Simulation summary

Sr3CaHf4O12 [Pm] | r2SCAN+rVV10 | density: 7.54 g/cm³ | energy above competing phases: 8 meV/atom | cohesive energy: 7.16 eV/atom
La27Pt17Cu [P1] | DFT-r2SCAN | density: 9.41 g/cm³ | energy above competing phases: 16 meV/atom | cohesive energy: 5.59 eV/atom | states at Fermi level: 0.91 per eV per atom
Cu2CdSnTe3Se [Cm] | DFT-r2SCAN | density: 5.92 g/cm³ | energy above competing phases: 23 meV/atom | cohesive energy: 2.99 eV/atom
Ni2HfSb [P63/mmc] | DFT-r2SCAN | density: 11.15 g/cm³ | energy above competing phases: 50 meV/atom | cohesive energy: 5.09 eV/atom | states at Fermi level: 0.66 per eV per atom
Al15ZrW8O48 [P1] | DFT-HSE06 | density: 6.69 g/cm³ | energy above competing phases: 100 meV/atom
SrPd2In [Pna21] | r2SCAN+rVV10 | density: 7.83 g/cm³ | energy above competing phases: 17 meV/atom | cohesive energy: 4.05 eV/atom | states at Fermi level: 0.44 per eV per atom
Sc3NiC4 [Immm] | DFT-r2SCAN | density: 4.52 g/cm³ | energy above competing phases: -11 meV/atom | cohesive energy: 6.43 eV/atom | states at Fermi level: 0.21 per eV per atom
In7SbSe20 [Cm] | r2SCAN+rVV10 | density: 5.29 g/cm³ | energy above competing phases: 78 meV/atom | cohesive energy: 3.06 eV/atom